Simulation summary

Formula	System	Theory	Remark	Result
isolated neutral Mo–Ta atom pair	CM-frame energies, classical scattering off the repulsive wall of the lowest electronic state found	scalar-relativistic LDA	not checked against measurements	σMT(E = 100 eV) 4.55 Å²; σMT(E = 300 eV) 3.14 Å²; σMT(E = 1000 eV) 1.88 Å²; σMT(E = 3000 eV) 1.06 Å²
an isolated pair of neutral Br and Pd atoms	lowest electronic state found, classical scattering by the repulsive part of the potential, by centre-of-mass energy	scalar-relativistic MP2	not checked against measurements; less sure, as one determinant describes the pair poorly	σMT(E = 3000 eV) 0.863 Å²
isolated neutral Al–Ge atom pair	CM-frame energies, classical scattering off the repulsive wall of the lowest electronic state found	scalar-relativistic LDA	not checked against measurements	σMT(E = 100 eV) 3.06 Å²; σMT(E = 300 eV) 1.79 Å²; σMT(E = 1000 eV) 0.900 Å²; σMT(E = 3000 eV) 0.414 Å²
isolated neutral S–Ru atom pair	CM-frame energies, classical scattering off the repulsive wall of the lowest electronic state found	scalar-relativistic ωB97M-V	not checked against measurements	σMT(E = 100 eV) 3.64 Å²; σMT(E = 300 eV) 2.32 Å²; σMT(E = 1000 eV) 1.20 Å²; σMT(E = 3000 eV) 0.581 Å²
isolated neutral Ba–Hg atom pair	CM-frame energies, classical scattering off the repulsive wall of the lowest electronic state found	scalar-relativistic r²SCAN	not checked against measurements	σMT(E = 100 eV) 6.07 Å²; σMT(E = 300 eV) 3.96 Å²; σMT(E = 1000 eV) 2.33 Å²; σMT(E = 3000 eV) 1.30 Å²
isolated neutral Ni–Au atom pair	CM-frame energies, classical scattering off the repulsive wall of the lowest electronic state found	scalar-relativistic ωB97M-V	not checked against measurements	σMT(E = 100 eV) 4.45 Å²; σMT(E = 300 eV) 2.85 Å²; σMT(E = 1000 eV) 1.63 Å²; σMT(E = 3000 eV) 0.918 Å²
isolated neutral S–W atom pair	CM-frame energies, classical scattering off the repulsive wall of the lowest electronic state found	scalar-relativistic MP2	not checked against measurements; less sure, as one determinant describes the pair poorly	σMT(E = 100 eV) 4.00 Å²; σMT(E = 300 eV) 2.50 Å²; σMT(E = 1000 eV) 1.33 Å²
isolated neutral Al–Cr atom pair	CM-frame energies, classical scattering off the repulsive wall of the lowest electronic state found	scalar-relativistic CCSD(T)	not checked against measurements; less sure, as one determinant describes the pair poorly	σMT(E = 100 eV) 3.04 Å²; σMT(E = 300 eV) 1.74 Å²; σMT(E = 1000 eV) 0.782 Å²; σMT(E = 3000 eV) 0.353 Å²
isolated neutral Cd–Os atom pair	CM-frame energies, classical scattering off the repulsive wall of the lowest electronic state found	scalar-relativistic LDA	not checked against measurements	σMT(E = 100 eV) 5.36 Å²; σMT(E = 300 eV) 3.50 Å²; σMT(E = 1000 eV) 2.05 Å²; σMT(E = 3000 eV) 1.16 Å²
isolated neutral C–Ge atom pair	CM-frame energies, classical scattering off the repulsive wall of the lowest electronic state found	scalar-relativistic r²SCAN	not checked against measurements	σMT(E = 100 eV) 2.14 Å²; σMT(E = 300 eV) 1.18 Å²; σMT(E = 1000 eV) 0.558 Å²; σMT(E = 3000 eV) 0.234 Å²
isolated neutral Cu–Re atom pair	CM-frame energies, classical scattering off the repulsive wall of the lowest electronic state found	scalar-relativistic LDA	not checked against measurements	σMT(E = 100 eV) 4.15 Å²; σMT(E = 300 eV) 2.72 Å²; σMT(E = 1000 eV) 1.59 Å²; σMT(E = 3000 eV) 0.900 Å²
an isolated pair of neutral Cr and Fe atoms	lowest electronic state found, classical scattering by the repulsive part of the potential, by centre-of-mass energy	scalar-relativistic MP2	not checked against measurements; less sure, as one determinant describes the pair poorly; far from CCSD(T), as second order isn't enough	σMT(E = 100 eV) 2.80 Å²; σMT(E = 300 eV) 1.79 Å²; σMT(E = 1000 eV) 0.998 Å²; σMT(E = 3000 eV) 0.521 Å²
system of two uncharged Ca atoms in free space	CM-frame energies, classical scattering off the repulsive wall of the lowest electronic state found	scalar-relativistic MP2	not checked against measurements; less sure, as one determinant describes the pair poorly	σMT(E = 100 eV) 3.69 Å²; σMT(E = 300 eV) 2.02 Å²; σMT(E = 1000 eV) 0.961 Å²; σMT(E = 3000 eV) 0.427 Å²
isolated neutral Br–Ru atom pair	CM-frame energies, classical scattering off the repulsive wall of the lowest electronic state found	scalar-relativistic r²SCAN	not checked against measurements	σMT(E = 100 eV) 4.55 Å²; σMT(E = 300 eV) 2.95 Å²; σMT(E = 1000 eV) 1.61 Å²; σMT(E = 3000 eV) 0.843 Å²
isolated neutral S–Fe atom pair	CM-frame energies, classical scattering off the repulsive wall of the lowest electronic state found	scalar-relativistic PBE0	not checked against measurements	σMT(E = 100 eV) 2.91 Å²; σMT(E = 300 eV) 1.77 Å²; σMT(E = 1000 eV) 0.901 Å²; σMT(E = 3000 eV) 0.419 Å²
an isolated pair of neutral H and Lu atoms	lowest electronic state found, classical scattering by the repulsive part of the potential, by centre-of-mass energy	scalar-relativistic MP2	not checked against measurements	σMT(E = 100 eV) 1.15 Å²; σMT(E = 300 eV) 0.563 Å²; σMT(E = 1000 eV) 0.220 Å²; σMT(E = 3000 eV) 0.0815 Å²
an isolated pair of neutral N and K atoms	lowest electronic state found, classical scattering by the repulsive part of the potential, by centre-of-mass energy	scalar-relativistic ωB97M-V	not checked against measurements	σMT(E = 100 eV) 2.02 Å²; σMT(E = 300 eV) 1.18 Å²; σMT(E = 1000 eV) 0.499 Å²; σMT(E = 3000 eV) 0.196 Å²
isolated neutral Al–Cd atom pair	CM-frame energies, classical scattering off the repulsive wall of the lowest electronic state found	scalar-relativistic ωB97M-V	not checked against measurements	σMT(E = 100 eV) 3.74 Å²; σMT(E = 300 eV) 2.29 Å²; σMT(E = 1000 eV) 1.14 Å²; σMT(E = 3000 eV) 0.543 Å²
an isolated pair of neutral N and Ca atoms	lowest electronic state found, classical scattering by the repulsive part of the potential, by centre-of-mass energy	scalar-relativistic MP2	not checked against measurements; less sure, as one determinant describes the pair poorly; the basis may hold a barely bound electron too tightly	σMT(E = 300 eV) 1.17 Å²; σMT(E = 1000 eV) 0.512 Å²; σMT(E = 3000 eV) 0.202 Å²
isolated neutral Mg–Tc atom pair	CM-frame energies, classical scattering off the repulsive wall of the lowest electronic state found	scalar-relativistic PBE0	not checked against measurements	σMT(E = 100 eV) 3.60 Å²; σMT(E = 300 eV) 2.08 Å²; σMT(E = 1000 eV) 1.01 Å²; σMT(E = 3000 eV) 0.480 Å²
isolated neutral Al–Rh atom pair	CM-frame energies, classical scattering off the repulsive wall of the lowest electronic state found	scalar-relativistic MP2	not checked against measurements	σMT(E = 100 eV) 3.55 Å²; σMT(E = 300 eV) 2.18 Å²; σMT(E = 1000 eV) 1.09 Å²; σMT(E = 3000 eV) 0.522 Å²
an isolated pair of neutral Co and Cs atoms	lowest electronic state found, classical scattering by the repulsive part of the potential, by centre-of-mass energy	scalar-relativistic CCSD(T)	not checked against measurements; less sure, as one determinant describes the pair poorly	σMT(E = 100 eV) 4.26 Å²; σMT(E = 300 eV) 2.76 Å²; σMT(E = 1000 eV) 1.55 Å²; σMT(E = 3000 eV) 0.816 Å²
an isolated pair of neutral Cr and Cs atoms	lowest electronic state found, classical scattering by the repulsive part of the potential, by centre-of-mass energy	scalar-relativistic r²SCAN	not checked against measurements	σMT(E = 100 eV) 4.66 Å²; σMT(E = 300 eV) 2.86 Å²; σMT(E = 1000 eV) 1.50 Å²; σMT(E = 3000 eV) 0.783 Å²
an isolated pair of neutral Zr and Te atoms	lowest electronic state found, classical scattering by the repulsive part of the potential, by centre-of-mass energy	scalar-relativistic CCSD(T)	not checked against measurements; less sure, as one determinant describes the pair poorly	σMT(E = 100 eV) 5.66 Å²; σMT(E = 300 eV) 3.49 Å²; σMT(E = 1000 eV) 1.90 Å²; σMT(E = 3000 eV) 1.02 Å²
system of two uncharged V atoms in free space	CM-frame energies, classical scattering off the repulsive wall of the lowest electronic state found	scalar-relativistic LDA	not checked against measurements	σMT(E = 100 eV) 2.75 Å²; σMT(E = 300 eV) 1.76 Å²; σMT(E = 1000 eV) 0.975 Å²; σMT(E = 3000 eV) 0.476 Å²
isolated neutral Cu–Hf atom pair	CM-frame energies, classical scattering off the repulsive wall of the lowest electronic state found	scalar-relativistic CCSD(T)	not checked against measurements; less sure, as one determinant describes the pair poorly	σMT(E = 100 eV) 4.09 Å²; σMT(E = 300 eV) 2.67 Å²
an isolated pair of neutral Pd and Cs atoms	lowest electronic state found, classical scattering by the repulsive part of the potential, by centre-of-mass energy	scalar-relativistic CCSD(T)	not checked against measurements	σMT(E = 100 eV) 5.34 Å²; σMT(E = 300 eV) 3.56 Å²
isolated neutral Ar–Fe atom pair	CM-frame energies, classical scattering off the repulsive wall of the lowest electronic state found	scalar-relativistic MP2	not checked against measurements; less sure, as one determinant describes the pair poorly; far from CCSD(T), as second order isn't enough	σMT(E = 100 eV) 3.05 Å²; σMT(E = 300 eV) 1.79 Å²; σMT(E = 1000 eV) 0.949 Å²; σMT(E = 3000 eV) 0.448 Å²
isolated neutral I–Pt atom pair	CM-frame energies, classical scattering off the repulsive wall of the lowest electronic state found	scalar-relativistic CCSD(T)	not checked against measurements	σMT(E = 100 eV) 5.75 Å²; σMT(E = 300 eV) 3.87 Å²; σMT(E = 1000 eV) 2.25 Å²
isolated neutral H–Se atom pair	CM-frame energies, classical scattering off the repulsive wall of the lowest electronic state found	scalar-relativistic PBE0	not checked against measurements	σMT(E = 100 eV) 0.909 Å²; σMT(E = 300 eV) 0.394 Å²; σMT(E = 1000 eV) 0.138 Å²; σMT(E = 3000 eV) 0.0438 Å²
isolated neutral F–Br atom pair	CM-frame energies, classical scattering off the repulsive wall of the lowest electronic state found	scalar-relativistic ωB97M-V	not checked against measurements	σMT(E = 100 eV) 2.61 Å²; σMT(E = 300 eV) 1.61 Å²; σMT(E = 1000 eV) 0.775 Å²; σMT(E = 3000 eV) 0.348 Å²
isolated neutral Al–Sb atom pair	CM-frame energies, classical scattering off the repulsive wall of the lowest electronic state found	scalar-relativistic r²SCAN	not checked against measurements	σMT(E = 100 eV) 3.87 Å²; σMT(E = 300 eV) 2.33 Å²; σMT(E = 1000 eV) 1.20 Å²